Simulation summary

orthorhombic CuGaAl2Si2O10 [Pca21, no. 29] was studied in r²SCAN, where its modulus of rigidity (G) equals 78 GPa and its Young's modulus of elasticity equals 199 GPa.

Within r²SCAN+rVV10, hexagonal Sr2CuAsTe [P63/mmc, no. 194] is found to have a modulus of rigidity (G) of 35 GPa and a Young's modulus of elasticity of 86 GPa.

monoclinic Cs6BaBi4Zr4O18 [P2/m, no. 10] was studied in r²SCAN, where its modulus of rigidity (G) equals 26 GPa and its Young's modulus of elasticity equals 64 GPa.

Within r²SCAN, Hf3Os2Pd2 [I4/mmm] is found to have a modulus of rigidity (G) of 95 GPa and a Young's modulus of elasticity of 249 GPa.

Within r²SCAN+rVV10, tetragonal Mg29Ga2Te32 [P-42m, no. 111] is found to have a modulus of rigidity (G) of 13 GPa and a Young's modulus of elasticity of 34 GPa.

Within r²SCAN+U+rVV10, cubic CuTcO4 [P-43m, no. 215] is found to have a modulus of rigidity (G) of 22 GPa and a Young's modulus of elasticity of 60 GPa.

orthorhombic Sr2PtO4 [Pbca, no. 61] was studied in r²SCAN, where its modulus of rigidity (G) equals 46 GPa and its Young's modulus of elasticity equals 123 GPa.

Within r²SCAN, CaBiMgO2(AsO4) [Pnma] is found to have a modulus of rigidity (G) of 39 GPa and a Young's modulus of elasticity of 100 GPa.